rhombohedral Ge3S8Si (R-3m, No. 166) by PET-OMAD-S (machine-learned potential) → elastic stiffness coefficient c44 39.63 GPa, Poisson's ratio from the Hill-averaged bulk and shear moduli 0.213, longitudinal sound speed in the polycrystalline material 5.585 km s⁻¹, speed of sound (shear waves, polycrystal) 3.374 km s⁻¹, elastic Debye temperature θ_D 421.4 K